First-principles data

## Cu₃MgCdIn₃Si₄S₁₆ in P4̄
r²SCAN results
energy of formation: -0.78 eV per atom

## MgSiSe₃ in Cmc2₁
rev-vdW-DF2 results
energy of formation: -0.73 eV per atom

## 2H-SiC in P6₃mc
HSE06 results
energy of formation: -0.27 eV per atom
lab value: SiC (cubic, beta, F-43m): formation enthalpy -65.3 kJ/mol (298.15 K)

## Fe₃Al₂ in Pmmm
r²SCAN results
energy of formation: -0.16 eV per atom

## KSrZnSiC₆ in P6̄m2
r²SCAN results
energy of formation: -0.15 eV per atom

## Ti₈Ru₉Ir₇Ga₈H in Imm2, spin-paired calculation
r²SCAN results
energy of formation: -0.82 eV per atom

## TiW2Si3O14 in C2
r²SCAN results
energy of formation: -2.71 eV per atom

## Hf₃WN₆ in Ia3̄
r²SCAN results
energy of formation: -1.44 eV per atom

## K₂ZnZrSeS₃ in P1
r²SCAN results
energy of formation: -1.43 eV per atom

## Ag₂Ge₁₃O₂₄ in P2/m
r²SCAN results
energy of formation: -1.65 eV per atom

## Mg₂HfTi₂CN₄ in R3m
r²SCAN results
energy of formation: -1.43 eV per atom

## Ti₂GeO₆ in Ibam
HSE06 results
energy of formation: -2.65 eV per atom

## Zn₁₇Zr₁₈N₃₆ in P3m1
r²SCAN results
energy of formation: -1.08 eV per atom

## Rb9Sc8O16 in Cmmm
r2SCAN+rVV10 results
energy of formation: -2.84 eV per atom

## MoO₃ in I23
r2SCAN+U results
energy of formation: -1.90 eV per atom
lab value: MoO3 (Pnma): formation enthalpy -755.3 kJ/mol (298 K)

## Zr2Fe3Al in P63/mmc
r²SCAN results
energy of formation: -0.31 eV per atom

## Li₄V₂O₇ in P2₁2₁2₁
r²SCAN results
energy of formation: -2.49 eV per atom

## LiMg₂NiO₄ in Cmce
r2SCAN+U results
energy of formation: -2.27 eV per atom

## NaLi₂Sr₈Cu₂Si₄Cl₅ in P2/m
r2SCAN+rVV10 results
energy of formation: -1.25 eV per atom

## Tl2ZnB2O5 in C2
r²SCAN results
energy of formation: -1.87 eV per atom

## γ-MnO₂ in C2/m
r2SCAN+U results
energy of formation: -1.83 eV per atom
lab value: MnO2 (pyrolusite, P42/mnm): formation enthalpy -520.9 kJ/mol (298 K)

## ordered CsGa₀.₅Al₀.₅Se₂ in C2/c
r²SCAN results
energy of formation: -1.28 eV per atom

## ordered Ta₂Se₀.₅S₀.₅ in P4mm
r2SCAN+rVV10 results
energy of formation: -0.61 eV per atom

## FeNi2Zn in P4/mmm
r²SCAN results
energy of formation: -0.11 eV per atom

## ordered LiIn₀.₂₅Ga₀.₇₅O₂ in P4₃32
r2SCAN+rVV10 results
energy of formation: -2.15 eV per atom

## Ni₆IrO₈ in Fm3̄m
r²SCAN results
energy of formation: -1.03 eV per atom

## RaBaPt in F4̄3m
r2SCAN+rVV10 results
energy of formation: -0.60 eV per atom

## BaTa₂O₆ in P6₃/mcm
r²SCAN results
energy of formation: -3.27 eV per atom

## CaIr₂Si₂ in I4/mmm
r²SCAN results
energy of formation: -1.02 eV per atom

## Ga₂Ti₂O₇ in P2₁/c
HSE06 results
energy of formation: -2.56 eV per atom

## Ti₂B₁₆ON₁₆(BO₃)₂ in P3̄
r²SCAN results
energy of formation: -1.75 eV per atom

## Rb₃LuF₆ in Ia3̄
r2SCAN+rVV10 results
energy of formation: -3.53 eV per atom